clean (10-10)-oriented AlN surface, N atom (in C6H14N; bonded to 2 C, and to Al of the surface) of the adsorbed product of the step SiH3(NiPr2) → SiH3* + NiPr2*, coverage 1.08 × 10¹⁴ cm⁻²; r2SCAN on r2SCAN+rVV10 geometries (remark: the product may have lower forms); ground-state q_Bader(N): -1.38 e; q_Bader(N) with the core hole (hole charge included): -1.26 e; adsorbate Bader electron gain in the core-hole state (overstates charge transfer): 0.19